| Formula | Space group | Theory | DOS within ~0.4 eV of EF [states/eV per atom] | Near-EF spin polarization [%] | Maximum atom-resolved spin moment [μ_B] |
|---|---|---|---|---|---|
| Mn-Cu compound MnCu2 | Cmcm | AM05 | 0.395 | -10.56 | 3.520 |
| Fe-Co-Pt-Ni compound Fe6CoPtNi4 | Amm2 | PBEsol | 0.949 | -28.54 | 2.654 |